* Al₃Ni₂Pt₂Si₅ (space group Fmm2): DFT-r2SCAN alloy formation enthalpy from the P4/mmm parent compounds NiPtAl₄ and NiPtSi₄ -121.5 meV atom⁻¹